## Li₂PbGeS₃Se [Cmc2₁], Cm order with 39% unlike pairs
SCAN+rVV10 results
remark: doubtful: it includes the strain energy of another functional's geometry
enthalpy of formation: -0.9 eV/atom

## HfTi2Se6 [P-31m], P-31m order with 33% unlike pairs
rev-vdW-DF2 results
enthalpy of formation: -1.2 eV/atom

## Ba₂In₆Cd [P3̄m1]
LDA results
remark: doubtful: it includes the strain energy of another functional's geometry
enthalpy of formation: -0.4 eV/atom

## Ba₂MgSO₆ [Fm3̄m]
SevenNet-0 (machine-learned potential) results
enthalpy of formation: -2.0 eV/atom

## Hf₆InBi [Pm3̄]
r2SCAN results
enthalpy of formation: -0.1 eV/atom

## TaRuCu3Pt [Cm], Cm order with 33% unlike pairs
PBEsol results
enthalpy of formation: 0.0 eV/atom

## CF₅NS₂ [P1̄]
rev-vdW-DF2 results
enthalpy of formation: -1.0 eV/atom

## wurtzite-derived Mg₂PN₃
GAM results
enthalpy of formation: -0.6 eV/atom